When the water-solvated [Mn(HO<sub>2</sub>)(OH)(H<sub>2</sub>O)<sub>4</sub>] complex (octahedral, sextet, ligand bound by 1 O, protonated at O; ligand, in any protonation state: peroxide) is calculated with B3LYP-D4/C-PCM with no outer waters, the d(Mn–O_ligand) is 2.121 Å, the Mn–OH distance is 2.019 Å, the r<sub>min</sub>(Mn–O<sub>water</sub>) is 2.289 Å and the maximum Mn–O(water) bond length is 2.362 Å.